orthorhombic silver aluminum oxide, under uniaxial strain of +1.5% in the [001] direction by evGW@r2SCAN => calculated minimum direct band gap 3.392 eV
GaBP$_2$ (P$\bar{4}$m2) by DFT (PBEsol) => calculated minimum direct band gap 0.625 eV
Ga$_5$InSb$_6$ (R3), +1% (0001) biaxial strain by DFT (r2SCAN) => average volume per atom 30.3 A^3/atom
Cu3Si2 (R-3m), +1.12% shear strain between [0001] and [1-100] by DFT (r2SCAN) (remark: without LO-TO splitting) => maximum zone-center phonon frequency (no LO-TO splitting) 342 cm-1
MgAg2SnSe4 (P-42m), +1.5% uniaxial strain along [001] by hybrid DFT (HSE06) => average volume per atom 27.7 A^3/atom
β-gallium(II) sulfide, P63/mmc starting geometry by HSE06+D3(BJ) => calculated electronic band gap 2.43 eV; vs measured: band gap = 2.5 eV
weberite-type La3TaO7 (Cmcm), +1% uniaxial strain along [100], other dimensions held by DFT (PBEsol) (remark: without LO-TO splitting) => maximum zone-center phonon frequency (no LO-TO splitting) 839 cm-1
KIO$_3$ (potassium iodate) (Pmn2$_1$) by DFT-LDA (remark: doubtful: it includes the strain energy of another functional's geometry) => ΔH$_f$ -1.13 eV per atom; vs measured: KIO3 (P1): formation enthalpy = -501.4 kJ/mol (298 K)
In3GaP3Sb (R3m), -3% uniaxial strain along [1-100] by r2SCAN+SOC => calculated electronic band gap 0.19 eV
SrBa$_2$Cl$_6$ (P$\bar{6}$2m) by r2SCAN+D3(BJ)-ATM => min. optical phonon freq. at Γ (imag. as negative) 57.23 cm-1, average electronic part of the relative permittivity 3.125, long-wavelength refractive index n$_∞$ averaged over polarisation directions 1.768, refractive index difference n$_e$ − n$_o$ -0.028
B2 RuAl (Pm-3m), +0.75% biaxial strain in the (110) plane by PET-MAD-S 1.6 (machine-learned potential) (remark: without LO-TO splitting) => maximum zone-center phonon frequency (no LO-TO splitting) 322 cm-1
CaNaSeCl (R3m) by HSE06+BSE => n$_{BSE}$(589 nm) 2.176
ordered Ba$_{0.25}$Sr$_{0.5}$Ca$_{0.25}$Se (P2/m) by DFT (PBEsol) => harmonic mean of the directional hole effective masses 0.466 m_e, polycrystalline shear modulus in the Voigt-Reuss-Hill approximation 27.79 GPa, Hill-averaged Young's modulus 69.20 GPa, Poisson's ratio from the Hill-averaged bulk and shear moduli 0.245, longitudinal sound speed in the polycrystalline material 4.222 km s⁻¹
Zr2TiAu (P4/mmm), -1.6% biaxial strain in the (100) plane by DFT (r2SCAN) => density of states within about 0.2 eV of the Fermi energy 0.850 states/eV per atom, average Fermi velocity 2.732 10⁵ m/s, energy difference ΔE with respect to the unstrained lattice 6.062 meV atom⁻¹, average in-plane stress (σ$_{xx}$ + σ$_{yy}$)/2 (tensile > 0) -3.036 GPa
MgMo$_4$GeC$_2$ (P$\bar{6}$m2) by PET-MAD-S 1.6 (machine-learned potential) => polycrystalline shear modulus in the Voigt-Reuss-Hill approximation 81.87 GPa, Hill-averaged Young's modulus 205.2 GPa, stiffness matrix element C11 255.6 GPa, stiffness matrix element C12 71.03 GPa, stiffness matrix element C13 99.07 GPa, stiffness matrix element C33 200.4 GPa
φ-In$_2$Ag (I4/mcm) by LAK => density of states within about 0.2 eV of the Fermi energy 0.376 states/eV per atom
RhAuCuZn (Pmmm) by SevenNet-l3i5 (machine-learned potential) => polycrystalline shear modulus in the Voigt-Reuss-Hill approximation 43.95 GPa, Hill-averaged Young's modulus 120.2 GPa, Poisson's ratio from the Hill-averaged bulk and shear moduli 0.367, longitudinal sound speed in the polycrystalline material 4.153 km s⁻¹, polycrystalline shear wave velocity 1.901 km s⁻¹, Debye temperature from elastic constants 260.8 K
ordered Sc$_{0.25}$In$_{0.25}$Al$_{0.5}$N (I$\bar{4}$) by DFT (r2SCAN) => ΔH$_f$ -1.29 eV per atom
GaAlSeS (P3m1), -1% biaxial strain in the (0001) plane by GW (G₀W₀@r2SCAN) => calculated electronic band gap 2.51 eV
Cs$_2$TiF$_6$ (caesium hexafluorotitanate) (P$\bar{3}$m1) by hybrid DFT (HSE06) => calculated minimum direct band gap 7.204 eV
SnAu (R$\bar{3}$m) by DFT-LDA => density of states within about 0.2 eV of the Fermi energy 0.434 states/eV per atom, average Fermi velocity 13.23 10⁵ m/s
AlBN$_2$ (R3m), under 1.5 GPa by PET-OMat-S (machine-learned potential) => average volume per atom 8.3 A^3/atom
ZnHgIn2F10 (P-1) by DFT (PBEsol) => average electronic part of the relative permittivity 2.663, long-wavelength refractive index n$_∞$ averaged over polarisation directions 1.632
ScBiSbInO$_6$ (R3) by MACE-MPA-0 (machine-learned potential) => polycrystalline shear modulus in the Voigt-Reuss-Hill approximation 33.70 GPa, Hill-averaged Young's modulus 84.17 GPa, stiffness matrix element C11 144.5 GPa, stiffness matrix element C12 61.49 GPa, stiffness matrix element C13 13.57 GPa, stiffness matrix element C33 78.26 GPa